* Ba3SrGe2O6 (space group P-3m1), (10-10) biaxial strain, ε∥ = +2%, ε⊥ = 0: rSCAN (remark: doubtful) CBM effective mass 0.98 mₑ